Simulation summary

When HCOOH adsorbed on amorphous SiO2 surface with an OH density of 4.1 nm⁻² (lateral cell area: 1.45 nm²) is calculated with r2SCAN+rVV10 (remark: not checked against measurements; one patch of a glass that a learned potential made; the slab has a lower form), the molecular adsorption energy (negative if bound) is -0.91 eV.

We ran transition-state theory on rev-vdW-DF2//r2SCAN+rVV10 on the reaction C3H9OSi* + H* → C3H10OSi at a full inhibitor layer of hexamethyldisilazane (bound by SiMe3(NHSiMe3) + H* → SiC3H9* + SiC3H11N; 2.5 per nm²) on amorphous HfO2 surface with an OH density of 6.7 nm⁻² (lateral cell area: 1.19 nm²) (remark: r2SCAN+rVV10 missed its lab check on layers' densities and losses; one patch of a glass that a learned potential made) and found that its log10 of the net rate per site in s⁻¹, ignoring competing reactions (150 °C) is -4.7, its log10 of the net rate per site in s⁻¹, ignoring competing reactions (250 °C) is -0.4, its log10 of the net rate per site in s⁻¹, ignoring competing reactions (350 °C) is 2.6 and its log10 of the net rate per site in s⁻¹, ignoring competing reactions (450 °C) is 4.7.

We ran PBE0-D3(BJ)/SMD//B3LYP-D4 on the aqueous cleavage of the Si-Sn bond of SiH3-SnH3 (a cluster model of SiGeSn) by F⁻ (3 further explicit waters, etchant at 1 mol/L, associative path) (remark: this method missed its lab check) and found that its Gibbs energy barrier at 25 °C (largest rise from the reactants or any minimum reached first) is 65.4 kJ/mol and its log10 of the Eyring rate per bond in s⁻¹ (25 °C, 1 mol/L of etchant) is 1.3.

We ran PBEsol on randomly placed Al vacancies in Al3Lu [#221] (concentration 8% on the aluminum sublattice, 5.8 per 100 sites overall) and found that its density of states at the Fermi level is 0.35 states/(eV atom).